{"compound": "amorphous phase of In-Ga-Zn-O with 1:4:1 cation stoichiometry", "system": "O atom (bonded to 1 In and 2 Ga; 3.39 Å from the defect) at interstitial H (charge -1; as a hydroxyl; nearest metals Ga at 2.4 Å, Ga at 2.6 Å, Zn at 2.7 Å, Ga at 2.8 Å and In at 3.0 Å)", "method": "LAK on r²SCAN geometries", "remark": "such values missed their lab check; a learned potential made the glass; it may ionize in a larger cell; metals trap two of the electrons, and in HSE06 such forms are almost never as stable as charge +1", "¹⁷O quadrupolar coupling constant C_Q [MHz]": 5.29}